Computed values

Compound; System; Method; Hf(5d) character of the attached electron's orbital at the anion's equilibrium geometry [%]; rms radius of the added electron's orbital at the anion equilibrium geometry [angstrom]
gaseous HfO; name: hafnium monoxide; ωB97M-V//ωB97X-D3(BJ); 96; 1.6